DFT results

According to r2SCAN+rVV10, a Ruddlesden-Popper Sr$_{5}$Ti$_{4}$O$_{13}$ supercell (2 f.u.) in which Ca replaces 2 of the Sr atoms (lowest arrangement found, stress-free, space group Cc) (remark: not checked against measurements) has a share of O in the valence band edge of 0.98 and a share of Ti in the conduction band edge of 0.95.